formula; symmetry; system; method; result
Ag2ZnBr4; I-4; on the lattice of Ag2ZnCl4; HISS+SOC; calculated band gap 3.70 eV
monoclinic Rb₂SnF₂Cl₄; C2/m; -; r2SCAN0; calculated smallest direct gap 6.100 eV